{"compound": "gaseous Ru(NMe2)", "system": "name: (dimethylamido)ruthenium", "method": "binary-encounter-Bethe (BEB) theory on Hartree-Fock orbitals with an ωB97M-V threshold", "remark": "not checked against measurements; its ionization threshold is unsure", "Maxwellian electron-impact ionization rate coefficient at T_e = 2 eV [m³/s]": 1.4e-15, "Maxwellian electron-impact ionization rate coefficient at T_e = 3 eV [m³/s]": 7.1e-15, "Maxwellian electron-impact ionization rate coefficient at T_e = 5 eV [m³/s]": 3.2e-14}
{"compound": "gaseous InF2", "system": "name: indium difluoride", "method": "binary-encounter-Bethe (BEB) theory on G0W0 levels//ωB97X-D3(BJ)", "remark": "not checked against measurements", "Maxwellian electron-impact ionization rate coefficient at T_e = 2 eV [m³/s]": 7.5e-17, "Maxwellian electron-impact ionization rate coefficient at T_e = 3 eV [m³/s]": 7.4e-16, "Maxwellian electron-impact ionization rate coefficient at T_e = 5 eV [m³/s]": 5.7e-15, "Maxwellian electron-impact ionization rate coefficient at T_e = 10 eV [m³/s]": 3.4e-14}
{"compound": "gaseous Ni(CO)2(SMe2)", "system": "name: dicarbonyl(dimethyl sulfide)nickel", "method": "binary-encounter-Bethe (BEB) theory on Hartree-Fock orbitals with an ωB97M-V threshold", "remark": "not checked against measurements; its ionization threshold is unsure", "Maxwellian electron-impact ionization rate coefficient at T_e = 2 eV [m³/s]": 4.9e-16}
{"compound": "gaseous InCl2(NMe3)", "system": "name: dichloro(trimethylamine)indium", "method": "binary-encounter-Bethe (BEB) theory on G0W0 levels//ωB97X-D3(BJ)", "remark": "not checked against measurements", "Maxwellian electron-impact ionization rate coefficient at T_e = 2 eV [m³/s]": 7.3e-16, "Maxwellian electron-impact ionization rate coefficient at T_e = 3 eV [m³/s]": 5.4e-15, "Maxwellian electron-impact ionization rate coefficient at T_e = 5 eV [m³/s]": 3.3e-14, "Maxwellian electron-impact ionization rate coefficient at T_e = 10 eV [m³/s]": 1.6e-13}
{"compound": "gaseous AlMe(hfac)", "system": "name: (hexafluoroacetylacetonato)(methyl)aluminium", "method": "binary-encounter-Bethe (BEB) theory on G0W0 levels//ωB97X-D3(BJ)", "remark": "not checked against measurements", "Maxwellian electron-impact ionization rate coefficient at T_e = 2 eV [m³/s]": 3.7e-16, "Maxwellian electron-impact ionization rate coefficient at T_e = 3 eV [m³/s]": 2.8e-15, "Maxwellian electron-impact ionization rate coefficient at T_e = 5 eV [m³/s]": 2e-14, "Maxwellian electron-impact ionization rate coefficient at T_e = 10 eV [m³/s]": 1.2e-13}
{"compound": "gaseous P(NMe2)", "system": "name: (dimethylamido)phosphorus", "method": "binary-encounter-Bethe (BEB) theory on G0W0 levels//ωB97X-D3(BJ)", "remark": "not checked against measurements", "Maxwellian electron-impact ionization rate coefficient at T_e = 2 eV [m³/s]": 1.1e-15, "Maxwellian electron-impact ionization rate coefficient at T_e = 3 eV [m³/s]": 5.5e-15, "Maxwellian electron-impact ionization rate coefficient at T_e = 5 eV [m³/s]": 2.5e-14, "Maxwellian electron-impact ionization rate coefficient at T_e = 10 eV [m³/s]": 1e-13}
{"compound": "gaseous Cr(C6H6)(CO)3", "system": "name: (benzene)tricarbonylchromium", "method": "binary-encounter-Bethe (BEB) theory on G0W0 levels//ωB97X-D3(BJ)", "remark": "not checked against measurements", "Maxwellian electron-impact ionization rate coefficient at T_e = 2 eV [m³/s]": 1.3e-15, "Maxwellian electron-impact ionization rate coefficient at T_e = 3 eV [m³/s]": 7.3e-15, "Maxwellian electron-impact ionization rate coefficient at T_e = 5 eV [m³/s]": 3.8e-14, "Maxwellian electron-impact ionization rate coefficient at T_e = 10 eV [m³/s]": 1.8e-13}
{"compound": "gaseous nHexNH2", "system": "name: hexylamine", "method": "binary-encounter-Bethe (BEB) theory on G0W0 levels//ωB97X-D3(BJ)", "remark": "not checked against measurements", "Maxwellian electron-impact ionization rate coefficient at T_e = 2 eV [m³/s]": 3.6e-16, "Maxwellian electron-impact ionization rate coefficient at T_e = 3 eV [m³/s]": 3.4e-15, "Maxwellian electron-impact ionization rate coefficient at T_e = 5 eV [m³/s]": 2.4e-14, "Maxwellian electron-impact ionization rate coefficient at T_e = 10 eV [m³/s]": 1.4e-13}
{"compound": "gaseous SiFClBrI", "system": "name: bromochlorofluoroiodosilane", "method": "binary-encounter-Bethe (BEB) theory on G0W0 levels//ωB97X-D3(BJ)", "remark": "not checked against measurements", "Maxwellian electron-impact ionization rate coefficient at T_e = 2 eV [m³/s]": 4e-16, "Maxwellian electron-impact ionization rate coefficient at T_e = 3 eV [m³/s]": 3.5e-15, "Maxwellian electron-impact ionization rate coefficient at T_e = 5 eV [m³/s]": 2.3e-14, "Maxwellian electron-impact ionization rate coefficient at T_e = 10 eV [m³/s]": 1.2e-13}
{"compound": "gaseous MgH(NEt2)", "system": "name: (diethylamido)hydridomagnesium", "method": "binary-encounter-Bethe (BEB) theory on Hartree-Fock orbitals with an ωB97M-V threshold", "remark": "not checked against measurements", "Maxwellian electron-impact ionization rate coefficient at T_e = 2 eV [m³/s]": 8.4e-16, "Maxwellian electron-impact ionization rate coefficient at T_e = 3 eV [m³/s]": 4.9e-15, "Maxwellian electron-impact ionization rate coefficient at T_e = 5 eV [m³/s]": 2.6e-14, "Maxwellian electron-impact ionization rate coefficient at T_e = 10 eV [m³/s]": 1.2e-13}
{"compound": "gaseous GaMe3(PH3)", "system": "name: trimethyl(phosphine)gallium", "method": "binary-encounter-Bethe (BEB) theory on G0W0 levels//ωB97X-D3(BJ)", "remark": "not checked against measurements", "Maxwellian electron-impact ionization rate coefficient at T_e = 2 eV [m³/s]": 5.6e-16, "Maxwellian electron-impact ionization rate coefficient at T_e = 3 eV [m³/s]": 4.3e-15, "Maxwellian electron-impact ionization rate coefficient at T_e = 5 eV [m³/s]": 2.7e-14, "Maxwellian electron-impact ionization rate coefficient at T_e = 10 eV [m³/s]": 1.4e-13}
{"compound": "gaseous MoHF5", "system": "name: pentafluorohydridomolybdenum", "method": "binary-encounter-Bethe (BEB) theory on G0W0 levels//ωB97X-D3(BJ)", "remark": "not checked against measurements", "Maxwellian electron-impact ionization rate coefficient at T_e = 2 eV [m³/s]": 3e-17, "Maxwellian electron-impact ionization rate coefficient at T_e = 3 eV [m³/s]": 4.9e-16, "Maxwellian electron-impact ionization rate coefficient at T_e = 5 eV [m³/s]": 5.5e-15, "Maxwellian electron-impact ionization rate coefficient at T_e = 10 eV [m³/s]": 4.4e-14}